DFT results

| Crystal | Space group | System | Functional | Result | measured |
|---|---|---|---|---|---|
| anti-K2NiF4-type Ba<sub>4</sub>Sb<sub>2</sub>O | - | - | r2SCAN+rVV10 | mass density 5.35 g cm⁻³; energy relative to the most stable decomposition products -62 meV atom⁻¹; E<sub>coh</sub> per atom 4.29 eV per atom | - |
| La<sub>2</sub>H<sub>5</sub> | P4/nmm | - | r2SCAN+rVV10 | mass density 5.35 g cm⁻³; energy relative to the most stable decomposition products 13 meV atom⁻¹; E<sub>coh</sub> per atom 3.60 eV per atom; DOS at E<sub>F</sub> 0.23 per eV per atom | - |
| RbKTe | P4/nmm | - | r2SCAN+rVV10 | mass density 3.23 g cm⁻³; energy relative to the most stable decomposition products 33 meV atom⁻¹; E<sub>coh</sub> per atom 2.61 eV per atom | - |
| Li<sub>5</sub>Sr<sub>2</sub>Cu<sub>3</sub>N<sub>4</sub> | Pmmm | - | r²SCAN | mass density 3.95 g cm⁻³; energy relative to the most stable decomposition products 38 meV atom⁻¹; E<sub>coh</sub> per atom 3.46 eV per atom; DOS at E<sub>F</sub> 0.02 per eV per atom | - |
| Pb<sub>2</sub>HfO<sub>4</sub> | P2<sub>1</sub>/c | - | r²SCAN | mass density 8.54 g cm⁻³; energy relative to the most stable decomposition products 55 meV atom⁻¹; E<sub>coh</sub> per atom 5.62 eV per atom | - |
| 2H-MoTe2 | P63/mmc | - | r²SCAN | mass density 7.20 g cm⁻³; energy relative to the most stable decomposition products -68 meV atom⁻¹; E<sub>coh</sub> per atom 3.69 eV per atom | density 7.7 g/cm³, cohesive energy 4.05 eV per atom (heats of formation) |
| CsK<sub>3</sub>AuSb | Cmcm | - | r²SCAN | mass density 4.10 g cm⁻³; E<sub>coh</sub> per atom 1.98 eV per atom | - |
| Li<sub>4</sub>CuAlSi<sub>2</sub> | P-4m2 | - | r2SCAN+rVV10 | mass density 2.74 g cm⁻³; E<sub>coh</sub> per atom 3.27 eV per atom; DOS at E<sub>F</sub> 0.008 per eV per atom | - |
| SrPdSi | P213 | - | r²SCAN | mass density 5.31 g cm⁻³; energy relative to the most stable decomposition products -59 meV atom⁻¹; E<sub>coh</sub> per atom 4.33 eV per atom; DOS at E<sub>F</sub> 0.20 per eV per atom | - |
| NaSb(BO<sub>3</sub>)<sub>2</sub> | R-3c | - | r²SCAN | mass density 4.01 g cm⁻³; E<sub>coh</sub> per atom 5.51 eV per atom | - |
| Zr<sub>2</sub>PCl<sub>2</sub> | P-3m1 | - | optB86b-vdW | mass density 4.41 g cm⁻³; energy relative to the most stable decomposition products 16 meV atom⁻¹; DOS at E<sub>F</sub> 0.26 per eV per atom | - |
| SrAu<sub>2</sub>Ga<sub>5</sub> | P4mm | - | r²SCAN | mass density 8.51 g cm⁻³; energy relative to the most stable decomposition products -4 meV atom⁻¹; E<sub>coh</sub> per atom 3.31 eV per atom; DOS at E<sub>F</sub> 0.35 per eV per atom | - |
| MgZnNBr | Pmma | - | r²SCAN | mass density 4.05 g cm⁻³; E<sub>coh</sub> per atom 3.20 eV per atom | - |
| Li<sub>4</sub>CuCl<sub>5</sub> | P6<sub>3</sub>mc | - | r2SCAN+rVV10 | mass density 2.26 g cm⁻³; energy relative to the most stable decomposition products 30 meV atom⁻¹; E<sub>coh</sub> per atom 3.51 eV per atom | - |
| CsNaF2 | Fm-3m | - | r2SCAN+rVV10 | mass density 4.39 g cm⁻³; energy relative to the most stable decomposition products 313 meV atom⁻¹; E<sub>coh</sub> per atom 3.56 eV per atom | - |
| Sr<sub>2</sub>SiS<sub>4</sub> | P2<sub>1</sub> | - | r²SCAN | mass density 3.18 g cm⁻³; E<sub>coh</sub> per atom 4.69 eV per atom | Sr2SiS4 (monoclinic, P21/m): density 3.18 g/cm³ (direct density measurement) |
| TeO<sub>2</sub> | P2<sub>1</sub>2<sub>1</sub>2<sub>1</sub> | without spin polarization | r2SCAN+rVV10 | mass density 5.84 g cm⁻³; E<sub>coh</sub> per atom 3.85 eV per atom | TeO2 (P41212): cohesive energy 3.57 eV per atom (heats of formation); TeO2 (α, P41212): density 6.02 g/cm³ |
| SrCaSi<sub>2</sub>P<sub>4</sub> | I-4 | - | r2SCAN+rVV10 | mass density 2.90 g cm⁻³; energy relative to the most stable decomposition products 32 meV atom⁻¹; E<sub>coh</sub> per atom 4.31 eV per atom | - |
| ThOS | R-3m | - | r²SCAN | mass density 6.89 g cm⁻³; energy relative to the most stable decomposition products 218 meV atom⁻¹ | ThOS (PbFCl type, P4/nmm): density 8.78 g/cm³ (X-ray density) |
| Hf2InB2 | P-6m2 | - | r2SCAN+rVV10 | mass density 11.21 g cm⁻³; energy relative to the most stable decomposition products -33 meV atom⁻¹; E<sub>coh</sub> per atom 6.53 eV per atom; DOS at E<sub>F</sub> 0.23 per eV per atom | - |
| MgIrSn | F-43m | - | r²SCAN | mass density 9.18 g cm⁻³; energy relative to the most stable decomposition products 11 meV atom⁻¹; E<sub>coh</sub> per atom 4.43 eV per atom; DOS at E<sub>F</sub> 0.49 per eV per atom | - |
| PbBi<sub>2</sub>S<sub>4</sub> | R-3m | - | GGA-PBEsol | mass density 6.95 g cm⁻³ | PbBi2S4 (galenabismuthite, Pnma): density 7.04 g/cm³ (298 K) |
| PdTl2 | I4/mcm | - | GGA-PBEsol | mass density 13.16 g cm⁻³; DOS at E<sub>F</sub> 0.40 per eV per atom | - |
| K<sub>2</sub>CaH<sub>2</sub>I<sub>2</sub> | I4/mmm | - | optB86b-vdW | mass density 3.15 g cm⁻³; energy relative to the most stable decomposition products 125 meV atom⁻¹ | - |
| NdOs<sub>2</sub>BeB | F222 | - | r²SCAN | mass density 11.38 g cm⁻³; DOS at E<sub>F</sub> 0.669 per eV per atom | - |
| HfSe<sub>3</sub> | P2<sub>1</sub>/m | - | r2SCAN+D4 | mass density 7.21 g cm⁻³; energy relative to the most stable decomposition products -7 meV atom⁻¹ | - |
| NbSbS<sub>2</sub> | P-6m2 | - | DFT-LDA | mass density 5.80 g cm⁻³; DOS at E<sub>F</sub> 0.22 per eV per atom | - |
| CsRbPb<sub>2</sub>Br<sub>6</sub> | I-42m | - | r2SCAN+rVV10 | mass density 4.76 g cm⁻³; energy relative to the most stable decomposition products 29 meV atom⁻¹; E<sub>coh</sub> per atom 3.12 eV per atom | - |
| Sn2AsSe | R-3m | - | GGA-PBEsol | mass density 6.61 g cm⁻³; DOS at E<sub>F</sub> 0.59 per eV per atom | - |
| 1T-Nb2CS2 | P-3m1 | - | r²SCAN | mass density 5.24 g cm⁻³; DOS at E<sub>F</sub> 0.29 per eV per atom | - |
| CuPtPS<sub>2</sub> | Cmc2<sub>1</sub> | - | r²SCAN | mass density 7.08 g cm⁻³; energy relative to the most stable decomposition products -46 meV atom⁻¹; E<sub>coh</sub> per atom 4.32 eV per atom | - |
| NaCl-type MnN | - | - | r²SCAN | mass density 6.23 g cm⁻³; energy relative to the most stable decomposition products -97 meV atom⁻¹; E<sub>coh</sub> per atom 4.60 eV per atom; DOS at E<sub>F</sub> 0.30 per eV per atom | - |